Computed values

Formula & Symmetry & Case & Functional & Remark & Result \\
\hline
SiHN(CH3)2 adsorbed on W(110) & - & - & rev-vdW-DF2 & this method missed its lab check & ΔE$_{form}$ (ref. CH$_4$(g), NH$_3$(g), SiH$_4$(g), H$_2$(g)) -0.78 eV \\
an N vacancy near the interface of Si3N4 on the polar faces of GaN & - & 3.4 Å into the amorphous Si3N4 from interface 1, the Ga face, (0001), of GaN against Si3N4, total charge +2, reaction: H in the N vacancy → the vacancy + H on a nearby anion & r2SCAN & one path at one site in one model; the reactants have a lower arrangement; only H's modes are counted; not checked against measurements & vibrational zero-point term in the forward activation barrier for ¹H -0.070 eV; change in forward barrier height due to zero-point energy, deuterated -0.050 eV; ZPE(transition state) − ZPE(final state) for hydrogen -0.193 eV; ΔZPE‡_rev (D) -0.136 eV; ZPE correction to ΔE$_{rxn}$ with ordinary hydrogen (protium) 0.122 eV; ΔZPE of reaction for D 0.087 eV \\
surface-bound SiH$_2$Br$_2$ on silicon-terminated C54-TiSi$_2$(111) & - & - & optB88-vdW//rev-vdW-DF2 & the same calculation in rev-vdW-DF2 missed its lab check on binding energies; some starts fell apart, so it may be short-lived & Gibbs free energy change on adsorption (harmonic) at 200 °C and 10 Pa 0.67 eV; Gibbs free energy change on adsorption (harmonic) at 300 °C and 10 Pa 0.93 eV; Gibbs free energy change on adsorption (harmonic) at 400 °C and 10 Pa 1.18 eV \\
amorphous InGaZnO4 of low density (5.53 g/cm³) & - & O atom (bonded to 2 Ga and 1 Zn at 1.82 to 1.94 Å), defect-free, quenched sample 1 & LAK on r2SCAN geometries & such values missed their lab check; a learned potential made the glass & ¹⁷O quadrupole coupling C_Q (eQV_zz/h) 4.37 MHz \\
near-interface H interstitial at Al$_2$O$_3$ on GaN(0001) & - & in the GaN layer, 2.5 Å from its Ga-polar (0001) boundary with Al$_2$O$_3$ (interface 1), +1 state bonded to 1 N, -1 state to 2 Ga & HSE06 & one site in one model & net spin moment, q = -1 0.00 μ_B; shortest bond length of the H atom, to Ga, charge state -1 1.817 Å; net atomic charge on the H atom from IAO population analysis, charge state -1 -0.25 e \\
2-atom Al nanocluster on a single-layer 1T-PtSe$_2$ nanosheet & - & - & r2SCAN+rVV10 & this method missed its lab check; reactions weren't searched for, so a lower one may exist & energy of a surface-bond-breaking form relative to the ground-state intact form -0.53 eV \\
monoclinic hafnium(IV) oxide & - & indium substitutional on hafnium, charge +1, spin 1, about C1 symmetry, nucleus: O with 2 Hf at 2.07 to 2.10 Å and 1 In at 2.08 Å, 2.77 Å from the atom with the most spin & PBEsol on HSE06 geometries & a lower, rearranged state exists & isotropic ¹⁷O HFCC -3.87 MHz; ¹⁷O dipolar hyperfine coupling T (A∥ = a$_{iso}$ + 2T) -4.83 MHz; ¹⁷O quadrupole coupling constant -1.88 MHz; spin density integrated over the atom's Voronoi cell 0.109 electrons \\
second transition state in the aqueous cleavage of the Si-H bond of Si(SiH3)F2-H (a cluster model of silicon) by OH⁻ & - & 3 further explicit waters, etchant at 1 mol/L, associative path; at this point: Si-H breaks and 3 H transfers & B3LYP-D4/C-PCM & - & Si–H distance to the leaving group 2.057 Å; abs(ν$_{imag}$) 644 cm^-1 \\
Zn interstitial in carbon-doped oxide (SiCOH) with CH3:Si = 2:3 & - & net charge 0, mean of the cells & HSE06 on r2SCAN geometries & not checked against measurements; the glass is a bond-switching model; a lower path may be missing & energy barrier to migrate 10 Å from the most stable site 1.14 eV \\
carborundum & No. 216 & coherent twin boundary on (111), rotation-type twin, compressed by 3% perpendicular to the fault plane, constant-stress enthalpy including the work term & PBEsol on r2SCAN geometries & - & fault-induced potential step ΔV (electron potential energy), crossing towards the cation face 0.168 eV \\
O⁻ formation from gas-phase MoOBr$_2$⁻ by neutral loss of MoBr$_2$ & - & - & ωB97M-V//ωB97X-D3(BJ) & not checked against measurements; unsure, as CCSD(T) disagrees & dissociation energy (T = 0 K) 7.33 eV \\
P at the coincidence interface of Cu(111) with Ta-terminated WC-type TaN(0001) & - & one solute atom per 0.66 nm², matched at 4:3 surface cells, rotated by 30°, TaN strained by -0.6% and -0.6% & r2SCAN & not checked against measurements; an idealized interface, with no sites tried inside the TaN; the host has moments that may be an artifact; the conductor would break within itself first & surface segregation energy, substitutional solute in bulk Cu to the TaN fracture surface, negative if bound -2.68 eV \\